Computed values

monoclinic HfO2 (P21/c), interstitial F next to interstitial H, charge -1, spin 1/2, about C1 symmetry, nucleus: H with 1 O at 0.97 Å and 1 Hf at 2.42 Å, part of the defect, 2.42 Å from the atom with the most spin by DD-PBE0 on HSE06 geometries (remark: this charge is never the stable one) => isotropic ¹H hyperfine coupling a 10.6 MHz, axial ¹H hyperfine coupling b (A∥ = a + 2b) 1.94 MHz, net spin on the atom (in its Voronoi cell) 0.013 electrons